Simulation summary

r2SCAN+rVV10 gives the reaction O-H* + SiH3(NiPr2) → O-SiH3* + HNiPr2 (first ligand exchange) on Ge(100)-(2×1), OH + H on every dimer, non-alternating (all OH on the same side of the dimer row) (1.28 nm² cell) (remark: this method missed its lab check on barriers; a higher saddle may lie on the way; the by-product is still bonded) a reverse barrier height with respect to the products in their adsorbed state of 0.35 eV. transition-state theory on optB88-vdW//r2SCAN+rVV10 predicts that the reaction N-[C4H8O]* + HfCp(NMe2)3 → N-Hf(C5H5)(NMe2)2* + [C4H8O]NMe2* (HfCp(NMe2)3 = (cyclopentadienyl)tris(dimethylamido)hafnium) at a full inhibitor layer of butanal (bound by butanal → C4H8O*; 0.9 per nm²) on amorphous Si3N4 with 4.3 NH2 and 4.3 NH per nm² (1.16 nm² cell, gas at 10 Pa) (remark: not checked against measurements; a structure isn't fully relaxed; from a constrained structure, not a true saddle; its edge-sharing tetrahedra may be unusually reactive; one patch of a glass that a learned potential made; the final products' energy is unknown; the slab has a lower form; with estimated vibrations) has a log10 of the site-normalized net reaction rate in s⁻¹ at 150 °C, with competing channels neglected of -54.2, a log10 of the site-normalized net reaction rate in s⁻¹ at 250 °C, with competing channels neglected of -44.3 and a log10 of the site-normalized net reaction rate in s⁻¹ at 350 °C, with competing channels neglected of -37.8. LAK on r2SCAN geometries gives an O atom (bonded to 2 Ga and 1 Zn; 3.03 Å from the defect) at an O vacancy (charge 0; the missing O was bonded to 1 In, 1 Ga and 2 Zn; nearest metals Ga at 1.4 Å, Zn at 1.4 Å, In at 2.5 Å, Zn at 2.7 Å and Zn at 3.4 Å) in amorphous In-Ga-Zn oxide (In:Ga:Zn = 1:3:2) (remark: such values missed their lab check; a learned potential made the glass) a NQCC C_Q for ¹⁷O of 4.28 MHz. HSE06 on r2SCAN geometries predicts that an O atom (bonded to 4 In; 2.91 Å from the defect) at an O vacancy holding one H (charge +1; as H on metal; the missing O was bonded to 2 In and 2 Ga; nearest metals Ga at 2.0 Å, In at 2.1 Å, Ga at 2.3 Å, In at 2.7 Å and Ga at 3.3 Å) in amorphous In-Ga-O with In:Ga = 3:1 (remark: such values missed their lab check; a learned potential made the glass; the sign means little, as η is near 1) has a NQCC C_Q for ¹⁷O of 1.22 MHz. DFT-LDA gives perovskite SrTiO3 with 2 Nb for Ti and 1 Sr vacancy in 4 formula units (lowest arrangement found, stress-free, space group C2, pseudocubic axes a ≤ b ≤ c) (remark: the same calculation in PBEsol on the r2SCAN+rVV10 structure missed its lab check) a high-frequency dielectric constant along a of 6.14, an ε$_∞$ (E ∥ b) of 6.08 and an optical permittivity ε$_∞$ along c of 6.01. PBEsol ΔSCF on r2SCAN+rVV10 geometries predicts that an I atom (bonded to 3 Co of the surface; one of 2 alike) of reacted SiH2I2 (split into SiH (on Co), H (on Co) and 2 × I (on Co)) on Co(0001) (clean surface) (coverage 1.19 per nm²) (remark: not checked against measurements; other products may be lower) has an I 3d5/2 binding energy plus the adsorbate-free surface's work function minus the 3d5/2 binding energy of I bonded to Si in gaseous SiH$_2$I$_2$ of -1.99 eV. r2SCAN meta-GGA gives gallium arsenide (GaAs) (F-43m) (under a constant hydrostatic pressure of 8 GPa, in tension along [100], other stresses relaxed, stress and strain counted from the hydrostatic state) (remark: past the first instability in r2SCAN) a transverse strain along [010] at 27.5% tensile strain of -6.9 %, a transverse strain along [010] at 28.7% tensile strain of -7.3 %, a transverse strain along [010] at 30% tensile strain of -7.7 % and a transverse strain along [010] at 32.5% tensile strain of -9.0 %. transition-state theory on r2SCAN+rVV10 gives the reaction C6H13S* + H2 → HexSH + H* at a full inhibitor layer of hexanethiol (bound by HexSH → C6H13S* + ½ H2; 6.1 per nm²) on bare Cu(111) slab (1.48 nm² cell, gas at 10 Pa) (remark: this method missed its lab check on layers' densities and losses; a higher saddle may lie on the way) a decadic logarithm of the reverse reaction rate constant, k in s⁻¹, at 250 °C of 7.4 and a log10 of the reaction probability at 250 °C of -14.0. optB88-vdW//rev-vdW-DF2 predicts that atomic H adsorbed on Ru(0001) precovered with 1.3 chd per nm² (1.59 nm² cell, chd: 1,3-cyclohexadiene) (remark: the same calculation in rev-vdW-DF2 missed its lab check on clean surfaces; the search may have missed a lower arrangement of the layer; the clean surface's cell may differ in width) has an adsorption energy penalty vs. the clean surface (positive = weaker binding) of 0.03 eV. transition-state theory with Eckart tunneling on ωB97M-V//ωB97X-D3(BJ) predicts that the gas-phase protolysis Pt(acac)2 + N2H4 → Pt(NH2NH)(acac) + Hacac (Hacac: acetylacetone (enol), acac: acetylacetonate) (remark: this method missed its lab check on rates) has a log10 per-collision reaction probability (HPL, 100 °C) of -15.5, a log10 per-collision reaction probability (HPL, 200 °C) of -13.3, a log10 per-collision reaction probability (HPL, 300 °C) of -11.8 and a log10 per-collision reaction probability (HPL, 400 °C) of -10.7. DD-RSH-CAM predicts that Ir$_{Al}$ in aluminum arsenide (AlAs) has a d$_{min}$(Ir–As), q = +2 of 2.37 Å, an off-center displacement of Ir (charge state +2) of 0.06 Å, a d$_{min}$(Ir–As), q = 0 of 2.38 Å, an off-center displacement of Ir (charge state 0) of 0.24 Å, a d$_{min}$(Ir–As), q = -1 of 2.43 Å and an off-center displacement of Ir (charge state -1) of 0.02 Å. DFT (PBEsol) gives the band of the Ge-H stretch of GeH bonded to three Si (one mode per cell) at the reacting site before the step Cl* + H* → HCl(g) (at two bonded surface atoms (Si-Cl and Ge-H)) on (110)-oriented silicon with hydrogen surface termination outside the reaction site (1.3 nm² cell) a harmonic vibrational frequency of 2010 cm-1.